| Formula | Symmetry | System | Theory | Remark | Result |
|---|---|---|---|---|---|
| Ga6Te5Se | Cm | sheet, 1 layer | HSE06+D3 | doubtful | electron affinity χ 3.30 eV |
| Co2NiCu | R3m | (11-20) surface, 4.9 Å film | r2SCAN | - | DOS within ~0.2 eV of E_F 0.735 states/eV per atom; DOS spin polarization near E_F -55.51 %; largest single-site spin moment (m_max) 2.074 Bohr magnetons |